amorphous In-Ga oxide (In:Ga = 1:1), O atom (neighbours Ga at 1.98 Å (which has 5 O), In at 2.03 Å (4 O), In at 2.16 Å (5 O); 2.78 Å from the defect) at an O vacancy (charge +2; the missing O was bonded to 1 In and 2 Ga; nearest metals In at 2.4 Å, Ga at 2.9 Å, In at 3.3 Å, Ga at 3.4 Å and Ga at 3.5 Å) / HSE06 ΔSCF on r²SCAN geometries (remark: not checked against measurements; a learned potential made the glass; includes a lasting rearrangement of the glass; without the cell's charged background, about 0.2 eV higher per unit of positive charge) / O 1s core-level binding energy shift relative to the O average in the defect-free film: 0.05 eV
an extra N atom in amorphous Ti35Al15N50, mean over cells, no tunneling / r²SCAN + harmonic transition-state theory (remark: not checked against measurements; an unconverged hop may be higher; exchange with the host's own atoms wasn't searched, and may be easier; for H in metallic glasses such barriers are mostly above the measured ones; a learned potential made the glass; may be off by several orders of magnitude) / base-10 logarithm of the diffusivity in m²/s at 25 °C: -63.4 / base-10 logarithm of the diffusivity in m²/s at 100 °C: -52.0 / base-10 logarithm of the diffusivity in m²/s at 400 °C: -31.8
free-standing slab model of the anatase (I41/amd) TiO2 (101) surface containing 6 cation layers, 2×1 cell, bare, doped with 2 N for O and 1 O vacancy per 39 Å² cell, dopants in the middle layers / r²SCAN+rVV10 (remark: not checked against measurements; the k-mesh can miss a band edge) / ionization potential (IP) at the face with the higher vacuum level: 7.23 eV / lower of the two faces' vacuum levels minus the valence band edge energy: 7.17 eV / electron affinity E_ea of the termination with the higher vacuum energy: 4.94 eV / χ (surface with lower E_vac): 4.88 eV / calculated band gap (counting any surface states): 2.29 eV
near-interface Si vacancy in SiO2/Si(111), 0.7 Å into the Si from interface 2, at a site bonded to 1 O + 3 Si / DFT-r2SCAN (remark: one site in one model; not converged with the cell's size; the same calculation in HSE06 missed its lab check) / energy of the 0/-1 charge transition level above the valence-band maximum of silicon: 0.66 eV
SiGe (F-43m) with a substitutional zinc concentration of 1.5×10²¹ cm⁻³ (6.25% of the silicon sublattice), ordered alloy, periodic array of neutral dopants, at the undoped r2SCAN lattice / DFT-r2SCAN (remark: not checked against measurements) / Δ(E_V − E_F) due to SOC for the undoped host with rigid bands at the same hole concentration p: 0.057 eV
hydroxylated monoclinic ZrO2(-111), with 4.5 bridging OH per nm², band of the Hf-O stretch of O bonded to Hf and Zr (one mode per cell) at the reacting site before the step O-H* + O-HfCl3* → (O)2HfCl2* + HCl (earlier: HfCl4 binds at O-H and loses Cl as HCl), 1.3 nm² cell / rev-vdW-DF2 / mean bond length ⟨r⟩ of the stretching bonds: 1.903 Å
bare wurtzite ZnO(10-10), C atom (in C2H6N; bonded to 3 H and N; one of 2 alike) of the adsorbed product of the step Sn(NMe2)4 → Sn(NMe2)3* + NMe2*, coverage 0.75 per nm² / r²SCAN ΔSCF on r²SCAN+rVV10 geometries (remark: not checked against measurements; the product may have lower forms) / ΔBE(C 1s) relative to C bound to 3 H and N in TDMASn vapor: -0.86 eV / initial-state contribution to the C 1s core-level shift relative to C bonded to 3 H and N in gas-phase Sn(NMe2)4: 0.32 eV / screening contribution to the C 1s binding-energy shift relative to C bonded to 3 H and N in tetrakis(dimethylamido)tin vapour: -1.18 eV
hydroxylated α-Al2O3(0001), with 15.3 bridging OH per nm², surface O atom (bonded to 2 Al, and to Al of the adsorbate; level with the adsorbate-free surface's top heavy atom; one of 2 alike) beside the adsorbed product of the step O-H* + O-AlEt2* → (O)2AlEt* + C2H6 (earlier: AlEt3 monomer binds at O-H and loses Et as C2H6), coverage 0.73 per nm² / r²SCAN+rVV10 (remark: the product may have lower forms) / shortest O–Al bond: 1.78 Å / O-Al bond length (max): 1.89 Å / bond length between surface O and adsorbate Al: 1.73 Å
amorphous In-Zn mixed oxide with a molar In-to-Zn ratio of 1:2, O atom (bonded to 1 In and 3 Zn at 1.93 to 2.21 Å), defect-free, quenched sample 5 / LAK on r²SCAN geometries (remark: such values missed their lab check; a learned potential made the glass; the sign means little, as η is near 1) / ¹⁷O NMR quadrupolar coupling parameter C_Q: -2.02 MHz
m-HfO2(001) on a-SiO2, Si atom (bonded to 4 O at 1.61 to 1.63 Å; 2.3 Å from the defect's centre; 4.2 Å into the amorphous SiO2 from the interface) at an O vacancy (charge +2; 6.2 Å into the amorphous SiO2 from the interface) in a stack / PBEsol ΔSCF on HSE06 geometries (remark: atoms' shifts narrowly missed their lab check; one small model of the interface; includes a wider rearrangement of the stack; not converged with the cell's size; the frozen core made Si's shifts 12% too large in test molecules) / silicon 2p binding energy minus its average over the interior of the amorphous SiO2 lacking the defect: 0.37 eV / Si 2p initial-state shift with respect to the average binding energy in the interior of the amorphous SiO2 without the defect: 0.47 eV / total minus initial-state Si 2p BE shift, both measured from the mean line inside the amorphous SiO2 with the defect absent: -0.10 eV
ScAl (space group Pm-3m), free-standing 0.72 nm thick (110) film, 3 atomic layers / DFT-r2SCAN (remark: not checked against measurements) / energy per atom relative to the bulk crystal at 0 K: 0.484 eV per atom / surface excess energy based on nominal area at 0 K: 1.45 J/m²
ZnTe (F-43m) with Cl on 1.56% of the Te sites (2.8×10²⁰ cm⁻³), periodic array of neutral dopants, at the undoped r2SCAN+rVV10 lattice, no spin-orbit coupling / TASK on r²SCAN geometries (remark: not checked against measurements; the sampled k-points may miss some valleys) / E_F − E_CBM of the pure host at equal electron concentration with a homogeneous compensating background charge: 0.389 eV
bare AlN(10-10), band of the antisymmetric Al-N stretch of N bonded to three Al and Si (mixed with the skeletal bend at Al bonded to four N; the higher in wavenumber of 2 such; 2 modes per cell) at the reacting site after the step SiMe3(NMe2) → SiMe3* + NMe2*, 0.9 nm² cell / rev-vdW-DF2 (remark: the product may have lower forms) / mean bond length ⟨r⟩ of the stretching bonds: 1.935 Å
thermal ALD of ScSi on Sc/Si-terminated ScSi(010) (axes c < a < b) from ScBr3, then SiH3N(CH3)2, doses: 10 Pa for 2 s then 100 Pa for 10 s, with 5 s purges / a mean-field microkinetic model on r²SCAN+rVV10//rev-vdW-DF2 (worse than guessing on published processes) (remark: this model missed its lab check; the model has no silicide that is richer in Si; no growth of ScSi; that may be false, as this functional puts deposition too far uphill) / net Sc GPC at 100 °C: 0.00 atoms/nm² / net Sc GPC at 200 °C: 0.00 atoms/nm² / net Sc GPC at 300 °C: 0.00 atoms/nm²
GaF3(01-12) at its fivefold site, reaction GaH2* + F* + SiH4(g) → GaH3* + SiH3F(g) at a top Ga atom (originally bonded to 5 F), 2.01 nm² cell / HSE06-D3(BJ)//r²SCAN+rVV10 (remark: not checked against measurements; a state may be metastable) / reaction energy of the ligand's uptake: 0.12 eV
shorted capacitor of polar (Pca21) Hf0.5Zr0.5O2 (001) on Ti-ended TiN(111) and under Mo(110), 8 cation planes thick, ordered alloy, rock-salt TiN and bcc Mo strained to fit the film, abrupt single-domain model, polarization counted from cubic fluorite, polarized toward the top interface, at the interface that the polarization points toward / r²SCAN+rVV10 (remark: not checked against measurements) / distance between the film's outermost cation plane and the first electrode plane: 2.55 Å / corrugation of the electrode plane nearest the film: 0.36 Å / areal Bader charge density of the nearer half of the electrode: 0.21 e/nm² / mean O Bader charge (outermost O sites of the film): -1.26 e / maximum protrusion of film oxygen beyond the film's outermost cations: 1.13 Å
reaction Ru(cymene)(tmm)* → Ru(cymene)* + tmm* on Ru(0001) precovered with 7.5 NH per nm², 1.59 nm² cell, cymene: p-cymene, tmm: trimethylenemethane / harmonic transition-state theory on RPBE//rev-vdW-DF2 (remark: the layer has a lower arrangement that the search missed; the layer rearranges into a lower form than its reference; only an estimate, as no saddle converged; may be too fast, as any rise to the separated fragments isn't counted; the reactant is unbound in this method, so this means little) / log10 k_fwd (s⁻¹) at 200 °C: -28.1 / log10 k_fwd (s⁻¹) at 300 °C: -21.2 / log10 k_fwd (s⁻¹) at 400 °C: -16.4
wurtzite GaN (space group P63mc), Sc–Mn complex (Sc_Ga–Mn_Ga), charge +2, spin 1, about Cs symmetry, nucleus: Ga with 4 N at 1.92 to 2.04 Å, 3.21 Å from the atom with the most spin, mean of 2 alike / PBEsol on HSE06 geometries (remark: the isotropic part lacks core polarization) / Fermi contact term for ⁶⁹Ga: 25.0 MHz / ⁶⁹Ga anisotropic hyperfine parameter b (A∥ = a + 2b): 2.41 MHz
atomic chlorine adsorbed on the Si-terminated (10-12) surface of NbSi2 with 3.9 preadsorbed nitrogen atoms per nm², 1.53 nm² cell / rev-vdW-DF2 (remark: the surface itself rearranges; the layer rearranges into a lower form than its reference; the search may have missed a lower arrangement of the layer) / sum of net atomic Bader charges over the adsorbate: -0.71 e / adsorption-induced work function change: -0.03 eV / highest unscaled harmonic adsorbate frequency ω_max: 266 cm^-1
gaseous POBr3, name: tribromooxophosphorus / binary-encounter-Bethe (BEB) theory on G0W0 levels//ωB97X-D3(BJ) (remark: not checked against measurements) / total electron-impact ionization cross section at 100 eV: 15.4 Å² / total electron-impact ionization cross section at 200 eV: 11.9 Å² / total electron-impact ionization cross section at 500 eV: 6.82 Å² / total electron-impact ionization cross section at 1000 eV: 4.09 Å²
the gas-phase reaction LaCp2(SMe) → LaCp2 + SMe / a collision-limit estimate on ωB97M-V//PBE0-D3(BJ) (remark: not checked against measurements) / common logarithm of an upper bound on the high-pressure-limit rate constant in s⁻¹ at 200 °C: -22.3 / common logarithm of an upper bound on the high-pressure-limit rate constant in s⁻¹ at 300 °C: -15.1 / common logarithm of an upper bound on the high-pressure-limit rate constant in s⁻¹ at 400 °C: -10.0
initially bare Mo(110), then modified (added N: 3.6 per nm²), recoil ejection of Mo from the surface, kick along the outward normal to the Mo atom, which has 10 Mo-Mo and 1 Mo-N bonds to the surface and lies 1.08 Å below the highest atom, 0.84 nm² cell at 0 K / r²SCAN+rVV10 on r²SCAN geometries (remark: the same calculation in r2SCAN missed its lab check on differences between elements' cohesive energies) / neutral Mo removal energy at frozen geometry: 9.15 eV
(0001)-oriented hexagonal La2O3 with a hydroxylated surface (OH coverage: 10.0 nm⁻²), band of the bend of OH bonded to three La (the 4th highest in wavenumber of 4 such; one mode per cell) at the reacting site before the step O-H* + HfCl4 → O-HfCl3* + HCl, 1.2 nm² cell / DFT-PBEsol (remark: such values missed their lab check in r2SCAN+rVV10; one of several forms of this termination) / wave number (harmonic): 514 cm^-1
aqueous-phase [Bi(C4H5O6)(H2O)7]2+, square antiprismatic, singlet, ligand bound by 1 carboxyl O, protonated at alcohol O ×2 and carboxyl O; ligand, in any protonation state: L-tartrate / ωB97M-V/SMD//B3LYP-D4 with 12 explicit outer waters / total charge on the outer waters from IAO population analysis: 0.49 e
clean (100) surface of cubic TaN after uptake of 5.2 H atoms/nm², 0.77 nm² cell / rev-vdW-DF2//r²SCAN+rVV10 (remark: r2SCAN+rVV10's magnetism here may be an artefact; the slab may be too thin; the starting surface has a lower form) / WF: 5.31 eV / change in work function from the unmodified surface: 1.80 eV
amorphous Si3N4 surface with 4.3 F/nm² and 4.3 NH/nm², etch step (*N)2(*NH)SiF + H2O(g) → (*N)(*NH)SiF(OH) + *NH (H2O breaking the Si-N back bond (to *N)), at the Si that starts bonded to F at 1.59, N at 1.69, N at 1.80 and N at 1.84 Å, whose 1.84 Å bond breaks, 1.16 nm² cell / transition-state theory on r²SCAN+rVV10 (remark: this method missed its lab check on barriers; its edge-sharing tetrahedra may be unusually reactive; one patch of a glass that a learned potential made; one site of one small amorphous model; the surface is metastable, as it has a lower form) / log10(r/s⁻¹) for barrier crossing per vacant site from the gas at 1 Torr and 25 °C: -10.8 / log10(r/s⁻¹) for barrier crossing per vacant site from the gas at 1 Torr and 250 °C: -5.5 / log10(r/s⁻¹) for barrier crossing per vacant site from the gas at 1 Torr and 600 °C: -2.5 / log10 of the forward rate constant (s⁻¹) at 25 °C, starting from the adsorbed reactant: -10.0 / log10 of the forward rate constant (s⁻¹) at 250 °C, starting from the adsorbed reactant: -0.6 / log10 of the forward rate constant (s⁻¹) at 600 °C, starting from the adsorbed reactant: 4.4
Al diffusing along the Rh(111)/TiN(111) CSL interface (N termination), matched at 16:13 surface cells, rotated by 13.9°, TiN strained by -0.4% and -0.4% / RPBE (remark: the same calculation in r2SCAN missed its lab check; an idealized interface) / E_seg relative to the most stable bulk Rh site (negative = bound): -0.21 eV
m-HfO2(-111) fluorinated to 18.3 F per nm², ligand transfer F* + HBr → Br* + HF, which hands Br to a top Hf atom (originally bonded to 5 F and 3 O), 1.31 nm² cell / ωB97M-V//r²SCAN+rVV10 (remark: r2SCAN+rVV10 missed its lab check on barriers; a higher saddle may lie on the way; a lower path may exist; a surface atom is also pulled from its site; other bonds change too; the saddle covers only part of the step; the starting site has a lower form; the surface is metastable, as it has a lower form) / reverse barrier from the adsorbed products: 0.56 eV
perfect crystal of fcc Au, pulled normal to (111) at 0 K with the lateral lattice held and no shear, in its smallest cell, which allows no slip, tension positive / DFT-PBEsol / σ_n at ε = 18%: 16.0 GPa / σ_n at ε = 18.75%: 15.9 GPa / σ_n at ε = 19.5%: 15.7 GPa / σ_n at ε = 21%: 15.3 GPa / σ_n at ε = 24%: 13.8 GPa / σ_n at ε = 27%: 11.7 GPa
amorphous In-Ga oxide (In:Ga = 1:5), O atom (bonded to 1 In and 2 Ga at 1.83 to 2.10 Å), defect-free, quenched sample 5 / LAK on r²SCAN geometries (remark: such values missed their lab check; a learned potential made the glass) / ¹⁷O NMR quadrupolar coupling parameter C_Q: 4.77 MHz
HfZrO4 (space group Pc), Si–Mg complex (Si_Hf–Mg_Hf), polar orthorhombic phase, Hf and Zr in alternate (001) planes, charge -2, atom: Si with 4 O at 1.60 to 1.69 Å and 1 Zr at 2.92 Å, part of the defect / r²SCAN ΔSCF (remark: such values missed their lab check; the frozen core may make Si's shifts 10 to 20% too large) / Si 2p core-level shift with respect to Si_Hf in the 0 charge state: -0.55 eV / initial-state Si 2p binding-energy shift with respect to the Si_Hf defect with charge 0: -0.56 eV / final-state contribution to the Si 2p core-level shift relative to Si on the Hf site in charge state 0: 0.01 eV
Si-terminated HfSi(210) (axes b < c < a) step HfBr* + H* → Hf* + HBr* / r²SCAN+rVV10//rev-vdW-DF2 (remark: the same calculation in rev-vdW-DF2 missed its lab check; no saddle, and the path may rise further) / activation energy along the proposed path, from separately adsorbed reactants: 2.90 eV